Calculated properties

Task: estimate the HSE06 result for Nb1 O2 (C2/m) (remark: doubtful).
Answer: computed smallest direct gap 0.837 eV

Task: estimate the r²SCAN result for Au1 Cu1 In2 Se2 Te2 (C2) (keeping the AgCuIn2Se2Te2 lattice).
Answer: mean NN distance 2.562 Å and mean distance between the gold site and the 4 closest atoms 2.688 Å